First-principles data

Task: estimate the GGA-PBEsol result for tetragonal Cu4LaO4S2Sb3Se2 in I4mm, tetragonal.
Answer: mixing energy relative to Cu2Sb2O2SSe and Cu2La2O2SSe in the P4mm structure -22.30 meV per atom